{"formula": "TaSb2(20-1) contact to SrSe(100)", "xc": "r2SCAN+rVV10 with HSE06 band edges", "remark": "this method failed a lab check: a barrier's change between two metals on one substrate", "electron barrier [eV]": 2.02, "hole barrier [eV]": 0.92}